Computed values

Compound; Space group; System; Method; Remark; Result
rutile GeO2; P4_2/mnm; pair made of aluminum at the germanium position and a missing oxygen atom, in its lowest form at each charge; HSE06; not checked against measurements; "lowest principal value of the elastic dipole (positive if it expands the crystal) (charge -1, Fermi level at the valence band top) -6.8 eV; middle principal value of the elastic dipole (positive if it expands the crystal) (charge -1, Fermi level at the valence band top) 0.8 eV; highest principal value of the elastic dipole (positive if it expands the crystal) (charge -1, Fermi level at the valence band top) 8.2 eV"
α-CaF2; -; pair made of magnesium at the calcium position and a missing calcium atom, in the lowest form on its migration path; HSE06; not checked against measurements; "lowest principal value of the elastic dipole (positive if it expands the crystal) (charge -2, Fermi level at the valence band top) 4.1 eV; middle principal value of the elastic dipole (positive if it expands the crystal) (charge -2, Fermi level at the valence band top) 5.9 eV; highest principal value of the elastic dipole (positive if it expands the crystal) (charge -2, Fermi level at the valence band top) 7.7 eV"
quartz (SiO2); P3_221; pair made of boron at the silicon position and nitrogen at the oxygen position, in its lowest form at each charge; r2SCAN; "the supercell may bias an open shell's anisotropy; not checked against measurements"; "lowest principal value of the elastic dipole (positive if it expands the crystal) (charge -1, Fermi level at the valence band top) -4.3 eV; middle principal value of the elastic dipole (positive if it expands the crystal) (charge -1, Fermi level at the valence band top) -3.1 eV; highest principal value of the elastic dipole (positive if it expands the crystal) (charge -1, Fermi level at the valence band top) -0.3 eV"
wurtzite ZnO; -; pair made of copper at the zinc position and sulfur at the oxygen position, in its lowest form at each charge; r2SCAN; not checked against measurements; "lowest principal value of the elastic dipole (positive if it expands the crystal) (charge +1, Fermi level at the valence band top) 9.6 eV; middle principal value of the elastic dipole (positive if it expands the crystal) (charge +1, Fermi level at the valence band top) 10.3 eV; highest principal value of the elastic dipole (positive if it expands the crystal) (charge +1, Fermi level at the valence band top) 13.6 eV"